First-principles data

crystal	case	method	result
third transition state in the aqueous cleavage of the Zr-O bond of Zr(OH)3-OZr(OH)3 (a cluster model of ZrO2) by H2O2, with the O-O bond of H2O2 kept intact	3 further explicit waters, etchant at 1 mol/L, a path on which the metal first binds the new group; at this point: Zr-O forms, Zr-O breaks and H transfer	B3LYP-D4/C-PCM	internuclear distance of the scissile Zr–O bond to the leaving group 2.906 angstrom; unsigned wavenumber of the imaginary mode 84 1/cm; incipient Zr–O bond length 2.315 angstrom; attack angle relative to the bond to the leaving group 55 degrees
transition state of neutral hydrolysis of the Zr-O bond in Zr(OH)3-OZr(OH)3 (ZrO2 cluster) in aqueous solution	1 further explicit water, in pure water, hydrolysis; at this point: Zr-O breaks	B3LYP-D4/C-PCM	internuclear distance of the scissile Zr–O bond to the leaving group 3.177 angstrom; unsigned wavenumber of the imaginary mode 103 1/cm